Computed values

| formula | space group | case | functional | remark | result |
|---|---|---|---|---|---|
| cadmium diarsenide | I4_122, No. 98 | Bi at the As position, 25% Bi doping | HSE06 hybrid DFT | - | c-axis lattice parameter 4.830 Å; average distance from the dopant site to its 4 nearest neighbors 2.873 Å; volume change per atom 7.372 % |
| Pd2CuSn | P4/mmm, No. 123 | Pb at the Sn position, 25% Pb doping | r2SCAN meta-GGA | - | electronic DOS in a window of about ±0.4 eV centered on the Fermi energy 0.385 states/eV per atom |
| V8In | C2/m, No. 12 | - | GAM | - | electronic DOS in a window of about ±0.4 eV centered on the Fermi energy 1.343 states/eV per atom |
| AgCu2Al (110) surface | P4mm, No. 99 | 10.9 Å thick layer | DFT (PBEsol) | - | electronic DOS in a window of about ±0.2 eV centered on the Fermi energy 0.335 states/eV per atom |
| Nb5WC3 | P3m1, No. 156 | Mo at the W position, substituted fraction x = 1/4 | HSE06 hybrid DFT | - | substitutional energy -0.1 eV |
| BaAgCuSb2 | P4/nmm | (100) surface, 7.1 Å film | optB88-vdW | - | electronic DOS in a window of about ±0.2 eV centered on the Fermi energy 0.453 states/eV per atom |
| Ti2MoGa2 | P4/mbm | - | SevenNet-0 (machine-learned potential) | doubtful: the cell is unstable against strain in DFT | stiffness matrix element C44 60.25 GPa; Poisson's ratio from the Hill-averaged bulk and shear moduli 0.367; longitudinal sound speed in the polycrystalline material 5.517 km s⁻¹; transverse acoustic velocity vT in polycrystalline form 2.531 km s⁻¹; Debye temperature (elastic) 336.9 K |
| CaPtSb | Pnma, No. 62 | As at the Sb position, 12.5% As doping | HISS | - | electronic DOS in a window of about ±0.4 eV centered on the Fermi energy 0.306 states/eV per atom |
| AgCo2NiF8 (010) surface | Cmmm, No. 65 | 10.2 Å thick layer | HSE06 hybrid DFT | not the ground state | net spin moment 0.8 μ_B/atom |
| Ti2Co | - | (001)-oriented film, around 10 Å thick, {100} surface in the parent cubic setting | DFT (PBEsol) | - | E_vac − EF 4.2 eV |
| MgY2HfO6 | P21/c | (010) surface, 8.5 Å film | DFT (PBEsol) | - | valence band maximum below the vacuum level 5.8 eV |
| Cu2Sb-type manganese aluminum germanide | P4/nmm, No. 129 | Hg at the Al position, substituted fraction x = 1/8 | HISS | - | electronic DOS in a window of about ±0.4 eV centered on the Fermi energy 0.253 states/eV per atom; spin polarization ratio near the Fermi energy -2.20 %; total spin moment ms of the cell 32.37 μ_B; max. atomic spin moment ms 4.291 μ_B |
| potarite (PdHg) | P4/mmm, No. 123 | - | r2SCAN meta-GGA | - | stiffness matrix element C33 159.5 GPa; stiffness matrix element C44 46.76 GPa; Poisson's ratio from the Hill-averaged bulk and shear moduli 0.378; longitudinal sound speed in the polycrystalline material 3.481 km s⁻¹; transverse acoustic velocity vT in polycrystalline form 1.542 km s⁻¹; Debye temperature (elastic) 198.9 K |
| trirutile-type lithium hexafluorotitanate | - | - | DD-r2SCANH | - | calculated largest eigenvalue gap in the neighborhood of the Fermi level 9.861 eV; calculated energy gap between occupied and unoccupied states 9.861 eV |
| BaZnS2O8 | P-3, No. 147 | neutral S monovacancy, 36 atoms/cell | OFR2 | - | total spin moment ms of the cell 6 μ_B; max. atomic spin moment ms 1.233 μ_B |
| KLiO (001) surface | Cmce, No. 64 | 12.8 Å thick layer | r2SCAN meta-GGA | - | valence band maximum below the vacuum level 4.3 eV |
| Hf3Zr3Ir4Cu2 | C2/m | - | SCAN+rVV10 | doubtful: it includes the strain energy of another functional's geometry | enthalpy of formation -0.8 eV per atom |
| V3C | Cmcm | (110) surface, 8.4 Å film | DFT (PBEsol) | - | E_vac − EF 3.8 eV |
| Ce2N2Se | P-3m1 | (10-11) surface, 15.1 Å film | HSE06 hybrid DFT | - | calculated lowest direct bandgap 1.601 eV |
| Heusler TaCo2Al (110) surface | - | 4.2 Å thick layer | r2SCAN meta-GGA | - | specific surface energy 2.7 J/m^2 |
| Cs2CuMnCl6 (100) surface | I4/mmm, No. 139 | 7.2 Å thick layer | r2SCAN meta-GGA | - | average nearest-neighbor distance 2.518 Å; distance between the top and bottom atomic planes of the slab 6.933 Å; shortest interatomic distance 2.204 Å |
| Ba2TiS3Se (010) surface | Immm, No. 71 | 7.3 Å thick layer | PET-OMat-S (machine-learned potential) | - | specific surface energy 0.4 J/m^2 |
| TiSiSb (100) surface | P4/nmm, No. 129 | 10.8 Å thick layer | DFT (PBEsol) | - | specific surface energy 1.6 J/m^2 |
| Ti5In2Sn (100) surface | I4/mmm, No. 139 | 4.1 Å thick layer | r2SCAN meta-GGA | - | specific surface energy 1.5 J/m^2 |
| thallium(III) oxychloride | - | Br at the Cl position in a sheet, substituted fraction x = 1/8 | HSE06 hybrid DFT | - | lattice parameter along the a axis 3.691 Å; b-axis length 4.187 Å; out-of-plane distance between the outermost atoms 5.941 Å; average distance from the dopant site to its 2 nearest neighbors 2.717 Å; relative variation of the area per atom 0.230 % |
| PtCu3Al | R3m, No. 160 | neutral Cu monovacancy (next to 3 Al, 6 Cu and 3 Pt), supercell size: 35 atoms, reference: pure elements | DFT (PBEsol) | - | defect formation energy 1.1 eV |
| Mo2OsTe4 | P-1, No. 2 | - | mBEEF | - | me* 0.74 m_0 |
| Mn7PdN2 | P4/mmm, No. 123 | S at the N position, substituted fraction x = 1/8 | r2SCAN meta-GGA | - | lattice parameter along the a axis 4.049 Å; c-axis lattice parameter 8.068 Å; average distance from the dopant site to its 6 nearest neighbors 2.196 Å; volume change per atom 3.834 % |
| AuZn (001) surface | P2_13, No. 198 | 5.0 Å thick layer | r2SCAN+SOC | - | E_vac − EF 4.7 eV |
| TlCu3Se2 | - | (100)-oriented film, with a thickness of about 14 Å | optPBE-vdW | - | electron affinity 4.0 eV |
| In2SiS2Se | P-1, No. 2 | ultrathin sheet, 2-layer | r2SCAN+rVV10 | - | cleavage energy 0.4 J/m^2 |
| lanthanum indium oxide (010) surface | P2_1/m, No. 11 | 8.2 Å thick layer | rVV10 | doubtful: it includes the strain energy of another functional's geometry | specific surface energy 1.0 J/m^2 |